Calculated properties

a bilayer of GaSe-type In2SeTe (Se-In-In-Te from the bottom) midway between AbbA BaaB and AbbA CbbC stacking (bottom-up stacking notation, uppercase anions) was studied in optB86b-vdW (remark: not checked against measurements; sensitive to the choice of valence shells), where its energy difference from the AbbA BaaB stacking equals 17.17 meV per unit cell and its interlayer spacing d (between the facing atomic planes) equals 3.267 Å.